Calculated properties

## hydroxyl-covered (0001) face of alpha-Al2O3 with 15.3 bridged OH groups/nm², band of the antisymmetric Mo-F stretch of F bonded to Mo (mixed with the Mo-O stretch of OH bonded to Mo; bend of OH bonded to two Al; the higher in wavenumber of 2 such; one mode per cell) at the reacting site after the step O-MoF5* + H2O → O-MoF4(OH)* + HF (earlier: MoF6 binds at O-H and loses F as HF), in-plane cell area of 1.4 nm²
r2SCAN+rVV10 results
remark: the product may have lower forms
avg. bond length (stretching bonds): 1.874 angstrom
bond-parallel Cartesian force constant k_∥ between the two bonded atoms: 20.1 eV/Å²

## gaseous MoF5Cl, name: chloropentafluoromolybdenum
ωB97M-V without VV10//ωB97X-D3(BJ) results
remark: not checked against measurements
orientationally averaged static electronic polarizability: 9.61 Å³

## amorphous In-Zn oxide (In:Zn = 1:2), Zn atom (bonded to 4 O; 3.19 Å from the defect) at interstitial H (charge +1; as a hydroxyl; nearest metals Zn at 2.5 Å, In at 2.5 Å, In at 2.7 Å, In at 2.7 Å and In at 2.8 Å)
r²SCAN results
remark: such values missed their lab check; a learned potential made the glass
⁶⁷Zn NMR quadrupolar coupling parameter C_Q: 36.0 MHz
quadrupolar asymmetry parameter η_Q: 0.35

## wurtzite aluminum nitride, H-C pair (H_i–C_N), spin-1/2 center with charge -1, near-Cs symmetry
HSE results
remark: this charge is never the stable one
combined contribution of all aluminum atoms to the net spin magnetisation: 0.18 electrons
combined contribution of all carbon atoms to the net spin magnetisation: 0.24 electrons
combined contribution of all hydrogen atoms to the net spin magnetisation: 0.39 electrons
combined contribution of all nitrogen atoms to the net spin magnetisation: 0.18 electrons

## pentamolybdenum trisilicide (#140), random distribution of molybdenum vacancies, c = 6.2/100 per lattice site, or 10% relative to Mo sites only, static ions, directional average
LDA + Kubo-Greenwood on PBEsol geometries results
remark: not checked against measurements; may be somewhat high, as the method gives the perfect crystal a resistivity too
electrical resistivity in the T → 0 limit: 142 micro-ohm cm
specific residual resistivity of the defects ρ_0/c: 23 μΩ cm per % of sites

## SiOCN glass (H atomic fraction 11%, model stoichiometry Si40O40N18C10H14), reaction Si-O + HF → Si-F + H-O of one molecule with one Si-O bond, one typical bond, r = 1.62 Å, θ(Si–O–Si) = 120°, nearest neighbors of attacked Si: 3 O and 1 N, of leaving O: 2 Si
r2SCAN+rVV10 results
remark: the glass is a bond-switching model; the attacked bond doesn't fully break
computed zone-center band gap of the reacted supercell: 4.87 eV

## amorphous InGaZnO_x (In/Ga/Zn molar ratio 1/1/2), O atom (bonded to 1 Ga and 2 Zn at 1.85 to 2.03 Å), defect-free, melt-quenched sample 2
r²SCAN results
remark: such values missed their lab check; a learned potential made the glass
NQCC C_Q for ¹⁷O: -3.38 MHz
quadrupolar asymmetry parameter η_Q: 0.34

## the gas-phase dissociative ionization e⁻ + HfF4(NH3) → HfF3(NH3) + F⁺ + 2 e⁻
PBE0-D3(BJ)//ωB97X-D3(BJ) results
remark: not checked against measurements
thermochemical threshold at 0 K: 24.29 eV

## monoclinic hafnium oxide, substitutional Bi on the Hf site, minimum-energy configuration at every charge state
r²SCAN results
remark: not checked against measurements
relaxation volume for q = +1, E_F at the VBM: 2.9 Å³
Ω_rel for q = +1 with E_F at the conduction-band minimum: 3.7 Å³
∂E^f/∂ε_biax, (001) plane, tensile ε > 0, q = +1, E_F = VBM: -28 meV/%
formation energy strain slope, uniaxial tension ∥ [100], q = +1, E_F − E_VBM = 0: 22 meV/%

## wurtzite gallium nitride, F-B pair (F_N–B_Ga), charge +2, Cs symmetry, local vibrational mode: the 4th highest of 9
r²SCAN results
remark: may lie within the host's longitudinal optical band
change in harmonic wavenumber when the defect's boron-11 atom is replaced by boron-10: 22.2 cm^-1

## AlMe3 adsorbed on a free monolayer of MoS2, with one top S in 16 missing, intact molecule, surface coverage 0.72 nm^-2
HSE06-D3//r2SCAN+rVV10 results
remark: not checked against measurements
adsorption energy referenced to ½ (AlMe3)2: -0.37 eV

## Mg-Ti co-doped wurtzite Al0.67Sc0.33N with 8.33% Mg and 8.33% Ti on the cation sites, stress-free, Al24Sc16Ti4Mg4N48 SQS supercell, one configuration
GGA-PBEsol results
remark: the same calculation in r2SCAN+rVV10 missed its lab check
ε_∞ perpendicular to c: 5.87
high-frequency dielectric constant parallel to the c axis: 6.39

## palladium silicide (#189), O in an interstitial position, lowest-energy site, O referenced to H2O with H2 as by-product
RPBE on rescaled r2SCAN geometries results
remark: not checked against measurements
energy of solution ΔE_sol (ZPE not included): 2.23 eV
solution energy including r2SCAN zero-point energy: 2.01 eV

## a-TiO2 with an OH site density of 4.1 sites/nm², reaction C2H3O2* + H2 → AcOH + H* at a full inhibitor layer of acetic acid (bound by AcOH + OH* → C2H3O2* + H2O; 4.1 per nm²), A = 1.46 nm² per cell
optB88-vdW//r2SCAN+rVV10 results
remark: r2SCAN+rVV10 missed its lab check on layers' densities and losses; a higher saddle may lie on the way; one patch of a glass that a learned potential made
activation energy E_a referenced to the adsorbed state: 1.74 eV
energy of the transition state with respect to the separated reactants: 1.63 eV

## N_i at the Al3Sc(111)/TiN(111) CSL interface (Ti-terminated TiN), preferred interstitial site, one solute in every 0.87 nm², 1:4 surface cells coincident, 0° twist, TiN lattice strained by -3.4% and -3.4%
r²SCAN results
remark: not checked against measurements; an idealized interface, with no sites tried inside the TiN
E_seg relative to a bulk Al3Sc interstitial site (negative = bound): -1.05 eV

## substrate-free ZrO2 film 6 cation layers thick, cut parallel to the (001) plane of the monoclinic P21/c crystal, F substituted for O at 2 F per O, 2 O replaced per 27 Å² on each face
r2SCAN+rVV10 results
remark: not checked against measurements
longitudinal surface stress along the 5.13 Å edge of the surface cell (negative if compressive): 0.19 N/m
surface stress perpendicular to the 5.13 Å cell edge (tensile positive): -0.95 N/m
surface shear stress magnitude along the 5.13 Å cell vector: 1.35 N/m

## amorphous InGaZnO_x (In/Ga/Zn molar ratio 4/2/3), O atom (neighbours In at 2.08 Å (which has 5 O), In at 2.11 Å (6 O), In at 2.15 Å (5 O)), defect-free, melt-quenched sample 2, broadened by 1 eV, energy scale aligned to the experimental peak of ZnO
r2SCAN with half a core hole results
remark: such values missed their lab check; a learned potential made the glass
oxygen K-edge photoabsorption onset (defined by σ reaching 0.25 Mb): 530.91 eV
E_centroid (O K-edge XAS, 528–548 eV): 538.49 eV
O K-edge XANES peak energy (peak 1 of 3): 532.6 eV
energy of the 2nd of 3 peaks in the O K-edge XANES: 539.4 eV
O K-edge XANES peak position (peak 3 of 3): 544.7 eV

## Al–acac cleavage in Al(CH3CH(CH2)CH3)(acac)* forming Al(CH3CH(CH2)CH3)* and acac* on the Al/Co-terminated (110) surface of CoAl, acac: acetylacetonate
harmonic transition-state theory on RPBE//rev-vdW-DF2 results
remark: the saddle has no imaginary mode on a rigid slab; DFT didn't follow the whole path
log10 of the backward rate constant in site⁻¹ s⁻¹ at 300 °C and unit coverages: 8.7

## Ru on Ni's site in amorphous Ni60Nb40, mean over sites
RPBE on r2SCAN geometries results
remark: the same calculation in r2SCAN missed its lab check; a learned potential made the glass; only 2 sites gave a value; sites were chosen for an easy hop of the host's atom
vacancy-hop activation energy relative to Ni self-diffusion (migration barrier difference minus binding energy): -0.10 eV

## α-cristobalite SiO2(101) at a coverage of 4.9 NH2 nm⁻², band of the wag of NH2 bonded to Hf and Si (one mode per cell) at the reacting site after the step N-H* + Hf(NEtMe)4 → N-Hf(NEtMe)3* + HNEtMe, in-plane cell area of 1.6 nm²
r2SCAN+rVV10 results
remark: one of several forms of this termination; the product may have lower forms
assigned motion's contribution to the vibrational band: 60 %

## β-silicon nitride (#176), H-B pair (H_i–B_Si), total magnetization (μB): 1 for q = -1, 0 for q = -2, metastable minimum for q = -1
r2SCAN + one-dimensional multiphonon theory with HSE06 coupling results
remark: it has rearranged away from the named sites; one charge is never the lowest (negative U); the pair isn't bound at some charges; the carrier changes its orbital on the way; from an extrapolated curve; other routes probably dominate; such values missed their lab check badly, and real capture can be far faster
direct NMP hole capture cross section, 300 K, charge state -2: 1.5e-14 cm²

## monoclinic gallium oxide, substitutional Mg on the Ga site, octahedral Ga site, -1 charge state, free-carrier scattering neglected, defect concentration 1×10²⁰ cm⁻³
r2SCAN + T-matrix and Boltzmann transport results
remark: this method missed its lab check on dopants that give free carriers; the longest shear waves are probably too slow
average phonon-defect scattering rate at 1 THz due to the mass difference only: 0.032 ns⁻¹

## gas-phase dissociation CuCp(OH2) → CuCp + H2O
B2GP-PLYP-D3(BJ)//ωB97X-D3(BJ) results
remark: not checked against measurements
bond dissociation energy at 0 K: 0.87 eV

## (100)-oriented Si0.5Ge0.5 with every surface dimer passivated as Si–OH and Ge–H, on alternate sides of the dimer row, etch step (*Ge)(*GeH)(*Si)Si(OH) + HF(g) + H2O(g) → (*Ge)(*GeH)SiF(OH) + *SiH + H2O(g) (HF breaking the Si-Si back bond, with H2O as the proton's relay), Si site with initial bond lengths Si–O 1.66 Å, Si–Si 2.36 Å, Si–Ge 2.40 and 2.47 Å, cleavage of the 2.36 Å bond, 1.22 nm² surface cell
rev-vdW-DF2//r2SCAN+rVV10 results
remark: not checked against measurements; one random arrangement of the alloy; other bonds change too
relative energy of the separated products (separated reactants = 0): -0.91 eV
ΔE (separated reactants → adsorbed products): -1.37 eV
desorption energy of the gas-phase product: 0.46 eV